First-principles data

## Nb₅Rh [No. 65]
DFT (r2SCAN) results
smallest niobium–niobium separation d_min: 2.80 Å
Nb–Rh nearest-neighbor distance: 2.80 Å

## Sr3Ag4Zn2 [C2/m]
DFT (r2SCAN) results
Ag–Zn nearest-neighbor distance: 2.62 Å
Sr–Ag nearest-neighbor distance: 3.37 Å

## Hf₂TiN [No. 71]
DFT (r2SCAN) results
Ti–N nearest-neighbor distance: 2.04 Å
Hf–N nearest-neighbor distance: 2.23 Å

## Sr₄S₃ [No. 166]
r2SCAN+rVV10 results
Sr–S nearest-neighbor distance: 3.00 Å

## ordered Hf₀.₂Zr₀.₈Zn [No. 123]
DFT (r2SCAN) results
Hf–Zn nearest-neighbor distance: 2.84 Å
Zr–Zn nearest-neighbor distance: 2.87 Å

## K2ZrAs2 [Ibam]
r2SCAN+rVV10 results
Zr–As nearest-neighbor distance: 2.61 Å
K–As nearest-neighbor distance: 3.30 Å

## Cs₂CeTa₂O₇ [No. 12]
r2SCAN+U results
Ta–O nearest-neighbor distance: 1.85 Å
Ce–O nearest-neighbor distance: 2.56 Å
Cs–O nearest-neighbor distance: 2.88 Å

## RbCoNpN3 [P-1]
DFT (r2SCAN) results
Co–N nearest-neighbor distance: 1.84 Å
Np–N nearest-neighbor distance: 2.02 Å
Rb–N nearest-neighbor distance: 3.09 Å